DFT results

C3N3Cl3 (cyanuric chloride) [C2/c], (11-1) surface plane | r²SCAN+D4 | surface energy γ: 0.1 J/m²
ordered Mg0.25Cd0.75Te [Amm2], (100) surface plane | r2SCAN meta-GGA | surface energy γ: 0.3 J/m²
rock-salt tantalum carbide, (100) surface plane | r2SCAN meta-GGA | surface energy γ: 1.7 J/m² [lab value: TaC (phase not stated): mean surface energy 1.29 J/m² (1373 K)]
Hf6RuSb2 [P-62m], (21-30) surface plane | r2SCAN meta-GGA | surface energy γ: 1.7 J/m²
Mn2Co3Si [P63/mmc], (10-12) surface | r2SCAN meta-GGA | surface energy γ: 2.2 J/m²
Ba2Ag2HfSe5 [C2/m], (10-1) surface plane | r²SCAN+rVV10 | surface energy γ: 0.6 J/m²
Fe13Ge2 [C2/m], (100) surface | r2SCAN meta-GGA | surface energy γ: 2.3 J/m²
Sr2NiNbO6 [Fm-3m], (211) surface plane | r2SCAN meta-GGA | surface energy γ: 1.3 J/m²
AlSI [P21/m], (102) surface plane | r2SCAN meta-GGA | surface energy γ: 0.0 J/m²
RbPb2F5 [I4/mcm], (110) surface plane | r²SCAN+rVV10 | surface energy γ: 0.2 J/m²
NaAgF4 [I4/mcm], (112) surface plane | r2SCAN meta-GGA | surface energy γ: 0.3 J/m²
NaReO4 (sodium perrhenate) [I41/a], (101) surface plane | r2SCAN meta-GGA | surface energy γ: 0.2 J/m²
ordered Zr0.75Ti0.25Fe2 [R3m], (11-20) surface plane | r2SCAN meta-GGA | surface energy γ: 2.5 J/m²
Dy3GaS6 [Cmc21], (110) surface plane | r²SCAN+rVV10 | surface energy γ: 0.8 J/m²
C1b MnCoSb, (100) surface plane | r2SCAN meta-GGA | surface energy γ: 1.6 J/m²
TiGe [Pnma], (210) surface plane | DFT (PBEsol) | surface energy γ: 1.3 J/m²